Calculated properties

- ClGdH2O2 (P2_1/m): DFT-r2SCAN net spin moment 0.00 Bohr magnetons per atom
- DyGe2Pt2 (I4/mmm): r2SCAN, harmonic min ω_opt(Γ) (r2SCAN, < 0 if imaginary) -45 cm⁻¹, r2SCAN frequency of the highest-lying Γ phonon before the LO-TO correction 274 cm⁻¹, min. cell-doubling phonon freq. (r2SCAN, imaginary as negative) -67 cm⁻¹, softest unstable phonon frequency calculated with the r2SCAN functional (negative, or 0 if there is none) -67 cm⁻¹, maximum phonon wavenumber at the r2SCAN level 274 cm⁻¹
- strontium cerate (SrCeO3) (R-3): G₀W₀@r2SCAN, before the exciton calculated QP gap Eg (G₀W₀, no e–h interaction) 5.17 eV
- InLiP2Se6 (C2): HSE06+D3 heat of formation -0.53 eV atom⁻¹
- Sc2SnS (R-3m): r2SCAN+rVV10 density 4.86 g cm⁻³, decomposition energy ΔEd (compound minus competing phases) 79 meV per atom, E_coh 5.13 eV atom⁻¹, density of states at the Fermi energy 0.59 per eV per atom
- ReFe15Pt40 (P1): DFT-r2SCAN atomic volume 14.7 Å³/atom
- CaBiVO5 (Pbca), (001) surface: r2SCAN+U energy of adsorption Ead of H bound to an anion -0.10 eV
- Ca3IrZn2(101) surface (Pnma): DFT-r2SCAN surface energy σ 0.53 J m⁻²
- magnesioferrite (magnesium ferrite), (100) face: DFT-r2SCAN (remark: may be polar) surface energy σ 1.24 J m⁻²
- strontium fluorosilicate (SrSiF6) (R-3m): r2SCAN+rVV10 atomic volume 11.4 Å³/atom
- MnO48Si16W7 (C2): r2SCAN+U atomic volume 12.2 Å³/atom
- Bi2Cl3Cs3I6 (P-3m1): r2SCAN+rVV10 density 4.78 g cm⁻³, decomposition energy ΔEd (compound minus competing phases) 14 meV per atom, E_coh 2.74 eV atom⁻¹
- Cr3Rh5 (Amm2): DFT-r2SCAN atomic volume 13.5 Å³/atom
- ErFe3Ge2 (P6/mmm): DFT-r2SCAN shear modulus 78 GPa, modulus of elasticity 195 GPa
- F2NiO6S2 (P-3): r2SCAN+U+rVV10 interlayer slip barrier per unit area 5.04 meV/Å²
- Al2S8Zn5 (C2): derived from HSE06, and from the study of self-trapping (r2SCAN, with the carrier's self-interaction removed), with any spin-orbit correction calculated band gap (including any spin-orbit correction) minus the self-trapped hole level depth 2.56 eV